Simulation summary

RPBE predicts that Rh4 cluster on Pt(111) (unreacted with the surface) (remark: the same calculation in r2SCAN+rVV10 missed its lab check; its magnetic state differs between methods) has an energy of the heaped or upright form less the flat-lying form of 0.69 eV.